First-principles data

Pb(IO3)2 (P21/c) by r²SCAN => mean Bader charge (Pb) 1.56 e, mean Bader charge (I) 2.67 e, mean Bader charge (O) -1.15 e
NiNb2Te2O10 (P-1) by r2SCAN+U => mean Bader charge (Ni) 1.42 e, mean Bader charge (Nb) 2.83 e, mean Bader charge (Te) 2.47 e, mean Bader charge (O) -1.20 e
ScMgIn (P63/mmc) by r²SCAN => mean Bader charge (Sc) 1.32 e, mean Bader charge (Mg) 1.40 e, mean Bader charge (In) -2.71 e
HfFe4P2 (P42/mnm) by r²SCAN => mean Bader charge (Hf) 1.77 e, mean Bader charge (Fe) 0.21 e, mean Bader charge (P) -1.30 e
ThNiCd (Cmcm) by r²SCAN => mean Bader charge (Th) 1.45 e, mean Bader charge (Ni) -1.08 e, mean Bader charge (Cd) -0.36 e
Mg2NiZn2 (Ibam) by r²SCAN => mean Bader charge (Mg) 1.47 e, mean Bader charge (Ni) -1.15 e, mean Bader charge (Zn) -0.89 e
LaPdPtSb2 (P4/nmm) by r²SCAN => mean Bader charge (La) 1.64 e, mean Bader charge (Pd) -0.65 e, mean Bader charge (Pt) -1.24 e, mean Bader charge (Sb) 0.12 e
Mn5Fe(PO4)6 (P1) by r2SCAN+U => mean Bader charge (Mn) 1.91 e, mean Bader charge (Fe) 2.07 e, mean Bader charge (P) 3.90 e, mean Bader charge (O) -1.46 e